DFT results

alpha-gallium nitride, substitutional As impurity at the N site complexed with a F interstitial defect, charge 0, spin 1/2, about Cs symmetry, nucleus: Ga with 4 N at 1.93 to 1.95 Å, 4.5 Å from the atom with the most spin, mean of 2 alike | r2SCAN on HSE06 geometries (remark: this charge is never the stable one; rough, as it's sensitive to the k-mesh; the isotropic part lacks core polarization; in a test radical the isotropic part was over 25% off the all-electron value) | ⁶⁹Ga isotropic hyperfine coupling: -10.1 MHz | anisotropic part (A∥ − a_iso)/2 of the ⁶⁹Ga hyperfine interaction: 2.13 MHz
beta-gallium oxide (C2/m, no. 12), substitutional Ca impurity at the Ga site complexed with a substitutional Zn impurity at the Ga site, charge -1, spin 1/2, on the Ga site with 4 O at a mean 1.84 Å and the Ga site with 6 O at a mean 2.00 Å, about C1 symmetry, nucleus: Ga with 4 O at 1.81 to 1.86 Å, 1.86 Å from the atom with the most spin | PBEsol on HSE06 geometries (remark: the isotropic part lacks core polarization) | ⁶⁹Ga isotropic hyperfine coupling: -63.0 MHz | anisotropic part (A∥ − a_iso)/2 of the ⁶⁹Ga hyperfine interaction: -1.23 MHz
zinc blende gallium arsenide, substitutional Si impurity at the As site complexed with a substitutional Si impurity at the As site, charge -1, spin 1/2, about C2v symmetry, nucleus: Ga with 1 Si at 2.38 Å and 3 As at 2.46 to 2.48 Å, 2.38 Å from the atom with the most spin, mean of 4 alike | PBEsol on HSE06 geometries (remark: probably depends on the cell's size; the isotropic part lacks core polarization) | ⁶⁹Ga isotropic hyperfine coupling: -16.7 MHz | anisotropic part (A∥ − a_iso)/2 of the ⁶⁹Ga hyperfine interaction: -0.54 MHz